Computed values

Crystal & Space group & System & Functional & Average outward relaxation of the first-neighbor shell around the defect [Å] & Largest displacement magnitude among host-lattice atoms [Å] \\
\hline
TiMoCoAl5 & #123 & neutral vacant titanium site, supercell size: 32 atoms & GGA-PBE & -0.031 & 0.131 \\